## Ba2N [R-3m, rhombohedral], (10-11) face, t_film = 10.1 Å
r²SCAN+D3(BJ) results
electron work function: 2.1 eV

## CoIr2 [P-3m1], (0001) surface, 19.1 Å film
DFT-PBEsol results
electron work function: 5.5 eV

## Mo3CrN4 [P-6m2], (11-20) surface, 7.0 Å film
DFT-r2SCAN results
remark: doubtful
electron work function: 4.3 eV

## Cs [P63/mmc, hexagonal], (0001) face, t_film = 4.4 Å
DFT (LDA) results
electron work function: 2.6 eV
experiment: Cs (Im-3m): work function 1.9 eV (value at 0 K)

## RuS2 [Pnnm, orthorhombic], (001) face, t_film = 3.6 Å
DFT-r2SCAN results
electron work function: 5.5 eV

## Fe3NiS4, sheet
DFT (LDA) results
remark: doubtful
electron work function: 4.8 eV

## C49 TiSi2, (001) face, t_film = 5.3 Å
DFT-PBEsol results
electron work function: 4.5 eV
experiment: TiSi2 (Fddd): work function 4 eV (approximate mid-value of reported values)

## Ta2CS, (11-20)-oriented slab, thickness: approx. 8 Å, indexing: ordered cell, substitution: N for outermost C
DFT-PBE results
electron work function: 4.0 eV

## Ge2BiSbTe5 [Cm, monoclinic], (010) face, t_film = 9.2 Å
DFT-PBEsol results
electron work function: 4.6 eV

## rutile VO2, (001) face, t_film = 4.2 Å
DFT (LDA) results
electron work function: 5.0 eV
experiment: VO2 (P21/c): work function 4.81 eV

## TaNbP2 [P-6m2], (11-20) surface, 4.9 Å film
DFT-PBE results
electron work function: 4.2 eV

## ordered W0.5Mo0.5Si2 [C2/m, monoclinic], (100) face, t_film = 7.8 Å
DFT-PBEsol results
electron work function: 4.5 eV

## 3R-NbS2 [R3m], sheet, 2 layers
PBE+D3(BJ) results
electron work function: 6.1 eV

## GaAlSb2 [Cm], (010) surface, 11.0 Å film
DFT-PBEsol results
electron work function: 4.4 eV

## NbTa2TiO8 [Imm2, orthorhombic], (010) face, t_film = 6.9 Å
DFT-r2SCAN results
electron work function: 3.7 eV

## FeB-type TiSi, (001) face, t_film = 7.5 Å
DFT-PBE results
electron work function: 4.1 eV